DFT results

Compound & Symmetry & Method & Remark & Hole mass (harmonic mean over directions) [m_e] \\
\hline
AuScCa$_2$O$_6$ & Fm$\bar{3}$m & PBEsol & doubtful & 1.967 \\
Al$_4$BAs$_5$ & R3m & PBEsol & - & 0.175 \\